Computed values

With HSE06 with spin-orbit coupling, we obtain for HIO3 in P2_12_12_1, orthorhombic a HSE06 VBM valley splitting of 46 meV.